DFT results

otherwise H-passivated Si(001)-(2×1) surface, band of the Si-Ge stretch of GeH3 bonded to Si (mixed with the motion of the slab's own bonds; one mode per cell) at the reacting site after the step Ge2H6(g) → GeH3* + GeH3* (at the two atoms of one dimer (bare Si and bare Ge)), in-plane cell area of 2.4 nm²
functional: r2SCAN+rVV10
remark: not checked against measurements; the product may have lower forms; less sure, as it couples to atoms that were held
IR band intensity per simulation cell (electric field along the surface normal): 0.0 km/mol

β-phase Si₃N₄ (0001) surface with areal densities of 6.0 NH₂/nm² and 6.0 NH/nm², band of the symmetric N-H stretch of weakly hydrogen-bonded NH2 bonded to Si (6 modes per cell) at the reacting site before the step N-H* + HfBr4 → N-HfBr3* + HBr, in-plane cell area of 1.5 nm²
functional: DFT (PBEsol)
remark: not checked against measurements; rough, from few k-points
IIR per cell (in-plane, x + y): 1400 km/mol

OH-terminated α-cristobalite SiO₂(101) with 4.9 single Si-OH groups per nm², band of the Mo-N stretch of NH2 bonded to Mo (mixed with the motion of the slab's own bonds; one mode per cell) at the reacting site after the step O-MoOCl3* + NH3 → O-MoOCl2(NH2)* + HCl (earlier: MoOCl4 binds at O-H and loses Cl as HCl), in-plane cell area of 1.6 nm²
functional: DFT (PBEsol)
remark: not checked against measurements; the product may have lower forms; less sure, as it couples to atoms that were held; rough, from few k-points
IIR per cell (in-plane, x + y): 56 km/mol